Calculated properties

SCAN run on V4GaPb [P4/mmm] (remark: doubtful: it includes the strain energy of another functional's geometry) finished: energy of formation = -0.06 eV/atom
DFT (LDA) run on ZrTaSn2S4Se4 [C2/m] (remark: doubtful: it includes the strain energy of another functional's geometry) finished: energy of formation = -0.82 eV/atom
DFT (PBEsol) run on Ta2CoAl3 [R-3m], at 7.5 GPa (remark: doubtful) finished: Drude plasma energy (along c) = 3.846 eV
DFT (r2SCAN) run on TaVNi6 [Cmmm] finished: lattice constant a = 5.020 Å, lattice constant b = 7.262 Å, lattice constant c = 5.028 Å, density = 10.58 g/cm³, mean distance to the nearest neighbour = 2.477 Å
AM05 run on NaAgF6 [R-3m], under 1.5 GPa finished: volume = 12.7 Å³/atom
DFT (r2SCAN) run on InGaAl2N4 [R-3m] finished: volume = 9.6 Å³/atom
DFT (LDA) run on LaIn2BiTe4 [P2/m], under biaxial strain of +2.4% in the (001) plane finished: lowest optical phonon at the zone centre (negative if imaginary) = 17.56 cm⁻¹
PET-OMAD-S (machine-learned potential) run on HgZnS2 [Pmn21] (remark: without LO-TO splitting) finished: top optical phonon = 318 cm-1
DFT (PBEsol) run on ZrPtSn [F-43m] finished: volume = 21.2 Å³/atom
hybrid DFT (HSE06) run on B1 CrC finished: volume = 8.9 Å³/atom
DFT (r2SCAN) run on Ba2SnPbO6 [C2/m], -2% uniaxial strain along [100] finished: volume = 14.8 Å³/atom
DFT (r2SCAN) run on Pt3Al [R-3m] finished: theoretical band gap = 0.00 eV
DFT (LDA) run on HfZrTi2S8 [P3m1] finished: volume = 19.0 Å³/atom
hybrid DFT (HSE06) run on KSc2BiO6 [R3], under 8 GPa finished: theoretical smallest direct gap = 3.248 eV
DFT (r2SCAN) run on Ca2CuZn6 [P-3m1] (remark: doubtful) finished: density of states within about 0.2 eV of the Fermi level = 0.386 states/eV per atom
DFT (PBEsol) run on Cu3Al [P63/mmc] finished: density of states within about 0.2 eV of the Fermi level = 0.316 states/eV per atom, energy relative to the Fm-3m structure = -20.65 meV/atom